DFT results

We ran harmonic transition-state theory on r2SCAN+rVV10//rev-vdW-DF2 on the surface step Ru(C$_{2}$H$_{5}$)* + O* → Ru(CH$_{3}$CH)* + OH* on the (0001) face of ruthenium (remark: the same calculation in rev-vdW-DF2 missed its lab check on barriers) and found that its log10(k$_{f}$/s⁻¹) at 200 °C, per site at unit coverages is -1.5, its log10(k$_{f}$/s⁻¹) at 300 °C, per site at unit coverages is 1.0, its log10(k$_{f}$/s⁻¹) at 400 °C, per site at unit coverages is 2.7 and its log10 of the site-normalized backward rate constant in s⁻¹ at unit coverages, 300 °C is 5.8. We ran harmonic transition-state theory on r2SCAN+rVV10//rev-vdW-DF2 on CH$_{3}$C(CH)O* → CH$_{3}$CO* + CH* on W(110) (remark: the same calculation in rev-vdW-DF2 missed its lab check on barriers) and found that its log10(k$_{1}$/s⁻¹), forward step, T = 200 °C is 7.9, its log10(k$_{1}$/s⁻¹), forward step, T = 300 °C is 8.8, its log10(k$_{1}$/s⁻¹), forward step, T = 400 °C is 9.4 and its log10 of the site-normalized backward rate constant in s⁻¹ at unit coverages, 300 °C is -0.6. When the reaction Zn(N(CH3)2)(C2H5)* → Zn(C2H5)* + N(CH3)2* on Mo(110) is calculated with harmonic transition-state theory on rev-vdW-DF2 (remark: this method missed its lab check on barriers; only an estimate, as no saddle converged), the log10(k$_{1}$/s⁻¹), forward step, T = 200 °C is 10.5, the log10(k$_{1}$/s⁻¹), forward step, T = 300 °C is 10.7, the log10(k$_{1}$/s⁻¹), forward step, T = 400 °C is 10.9, the log10 of the site-normalized backward rate constant in s⁻¹ at unit coverages, 300 °C is 6.8 and the base-10 logarithm of the reactive sticking coefficient at 300 °C is 0.0. When SiCl$_{2}$F$_{2}$(a) → SiClF$_{2}$(a) + Cl(a) on the Si-terminated (111) face of NiSi$_{2}$ is calculated with harmonic transition-state theory on optB88-vdW//rev-vdW-DF2 (remark: the same calculation in rev-vdW-DF2 missed its lab check on barriers), the log10(k$_{1}$/s⁻¹), forward step, T = 200 °C is 5.8, the log10(k$_{1}$/s⁻¹), forward step, T = 300 °C is 6.9, the log10(k$_{1}$/s⁻¹), forward step, T = 400 °C is 7.7, the log10 of the site-normalized backward rate constant in s⁻¹ at unit coverages, 300 °C is -0.6 and the base-10 logarithm of the reactive sticking coefficient at 300 °C is -5.9. When the reaction cyclo[CCH(O)CH2CH2CCHCH2CH2]* → cyclo[CCH(O)CH2CH2CCHCH2CH]* + H* on Rh(111) is calculated with harmonic transition-state theory on rev-vdW-DF2 (remark: this method missed its lab check on barriers), the log10(k$_{1}$/s⁻¹), forward step, T = 200 °C is 11.3, the log10(k$_{1}$/s⁻¹), forward step, T = 300 °C is 11.6, the log10(k$_{1}$/s⁻¹), forward step, T = 400 °C is 11.9 and the log10 of the site-normalized backward rate constant in s⁻¹ at unit coverages, 300 °C is 7.0. We ran harmonic transition-state theory on rev-vdW-DF2 on the reaction CN* → C* + N* on Ir(111) precovered with 7.8 CH per nm² (1.03 nm² cell) (remark: this method missed its lab check on clean surfaces' barriers; the barrier may be too high, as the path starts above the reactants' lowest state) and found that its log10(k$_{1}$/s⁻¹), forward step, T = 200 °C is -19.4, its log10(k$_{1}$/s⁻¹), forward step, T = 300 °C is -13.9, its log10(k$_{1}$/s⁻¹), forward step, T = 400 °C is -10.1 and its log10 of the site-normalized backward rate constant in s⁻¹ at unit coverages, 300 °C is -2.7. When Br atom transfer from adsorbed SiH$_{3}$Br to the Si-terminated (112) surface of tetragonal MoSi$_{2}$, leaving SiH$_{3}$* is calculated with harmonic transition-state theory on rev-vdW-DF2 (remark: this method missed its lab check on barriers), the log10(k$_{1}$/s⁻¹), forward step, T = 200 °C is 9.3, the log10(k$_{1}$/s⁻¹), forward step, T = 300 °C is 9.7, the log10(k$_{1}$/s⁻¹), forward step, T = 400 °C is 10.0, the log10 of the site-normalized backward rate constant in s⁻¹ at unit coverages, 300 °C is -1.1 and the base-10 logarithm of the reactive sticking coefficient at 300 °C is -2.4. We ran harmonic transition-state theory on optB88-vdW//rev-vdW-DF2 on the surface reaction O$_{2}$_ads → 2 O_ads at the N/Ti-terminated (100) surface of TiN (remark: the same calculation in rev-vdW-DF2 missed its lab check on barriers; no saddle was found on the path) and found that its log10(k$_{1}$/s⁻¹), forward step, T = 200 °C is 12.9, its log10(k$_{1}$/s⁻¹), forward step, T = 300 °C is 13.0, its log10(k$_{1}$/s⁻¹), forward step, T = 400 °C is 13.1, its log10 of the site-normalized backward rate constant in s⁻¹ at unit coverages, 300 °C is -15.9 and its base-10 logarithm of the reactive sticking coefficient at 300 °C is 0.0. When the reaction TiF* → Ti* + F* on Al-terminated Al3Ti(110) is calculated with harmonic transition-state theory on optB88-vdW//rev-vdW-DF2 (remark: the same calculation in rev-vdW-DF2 missed its lab check on barriers), the log10(k$_{1}$/s⁻¹), forward step, T = 200 °C is 1.6, the log10(k$_{1}$/s⁻¹), forward step, T = 300 °C is 3.5, the log10(k$_{1}$/s⁻¹), forward step, T = 400 °C is 4.8 and the log10 of the site-normalized backward rate constant in s⁻¹ at unit coverages, 300 °C is 11.2. When Ta(CH$_{3}$)$_{3}$Cl(a) → Ta(CH$_{3}$)$_{3}$(a) + Cl(a) on the Al-terminated (110) face of Al$_{3}$Ta is calculated with harmonic transition-state theory on rev-vdW-DF2 (remark: this method missed its lab check on barriers), the log10(k$_{1}$/s⁻¹), forward step, T = 200 °C is 7.8, the log10(k$_{1}$/s⁻¹), forward step, T = 300 °C is 8.7, the log10(k$_{1}$/s⁻¹), forward step, T = 400 °C is 9.4 and the log10 of the site-normalized backward rate constant in s⁻¹ at unit coverages, 300 °C is 10.5. We ran harmonic transition-state theory on rev-vdW-DF2 on CH$_{3}$C(a) → CH$_{2}$C(a) + H(a) on the Si-terminated (110) face of Mo$_{3}$Si (remark: this method missed its lab check on barriers) and found that its log10(k$_{1}$/s⁻¹), forward step, T = 200 °C is 7.5, its log10(k$_{1}$/s⁻¹), forward step, T = 300 °C is 8.3, its log10(k$_{1}$/s⁻¹), forward step, T = 400 °C is 8.9 and its log10 of the site-normalized backward rate constant in s⁻¹ at unit coverages, 300 °C is 10.7.